First-principles data

hexagonal NbAu2 intermetallic (P6/mmm, hexagonal), (11-20) slab, 6.9 Å film
functional: HISS
work function φ: 5.12 eV

tetragonal dichromium boride, (101) slab, 8.1 Å film
functional: r2SCAN meta-GGA
work function φ: 4.28 eV
expt.: Cr2B (phase not stated): work function 2.58 eV (298 K)

orthorhombic Sc3NiCu2 intermetallic (Cmmm, orthorhombic), (010) slab, 6.7 Å film
functional: HSE06 hybrid DFT
work function φ: 3.44 eV

tetragonal Rh3Pt intermetallic (I4/mmm, tetragonal), (100) slab, 3.8 Å film
functional: HISS
work function φ: 5.49 eV

trigonal vanadium molybdenum phosphide (VMoP2) (P-3m1, trigonal), (10-10) slab, 10.9 Å film
functional: vdW-DF3-opt1
work function φ: 4.99 eV

MgPd2As, (001) film, about 8 Å thick (on the ordered crystal's own axes)
functional: DFT (PBEsol)
work function φ: 4.53 eV

cubic niobium aluminum carbide (Nb3Al2C) (P4132, cubic), (001) slab, 7.1 Å film
functional: DFT (PBEsol)
work function φ: 3.99 eV

elemental gallium-III (I4/mmm, tetragonal), (100) slab, 11.2 Å film
functional: r2SCAN meta-GGA
work function φ: 4.26 eV
expt.: Ga (Cmce): work function 4.32 eV (polycrystal, photoelectric effect)

tetragonal Ti2CoPd intermetallic (P4/mmm, tetragonal), (110) slab, 4.0 Å film
functional: r2SCAN meta-GGA
remark: doubtful
work function φ: 4.08 eV

rhombohedral gold tin antimonide (Au2SnSb) (R3m, rhombohedral), (11-20) slab, 4.1 Å film
functional: HISS+SOC
work function φ: 4.86 eV

rhombohedral SrRh2Zn intermetallic (R-3m, rhombohedral), (10-10) slab, 7.6 Å film
functional: r2SCAN+D3(BJ)-ATM
work function φ: 3.74 eV

tantalum disulphide, two-dimensional structure
functional: DFT (PBEsol)
remark: doubtful: the cell's symmetry or starting geometry may have kept it from a lower structure
work function φ: 5.95 eV

tetragonal zirconium cobalt germanide (ZrCoGe) (P4/nmm, tetragonal), (100) slab, 7.6 Å film
functional: WC
work function φ: 3.64 eV

orthorhombic HfIn2 intermetallic (Cmmm, orthorhombic), (010) slab, 20.2 Å film
functional: r2SCAN+SOC
work function φ: 3.93 eV

tetragonal Ag8Sn intermetallic (I4/mmm, tetragonal), (001) slab, 8.1 Å film
functional: r2SCAN meta-GGA
remark: doubtful
work function φ: 4.35 eV

tetragonal FeRhPd intermetallic (P4/nmm, tetragonal), (100) slab, 5.4 Å film
functional: DFT (PBEsol)
remark: doubtful: the cells may differ in a second way, such as a distortion that only some of them made, so their differences needn't come from the stated change
work function φ: 4.68 eV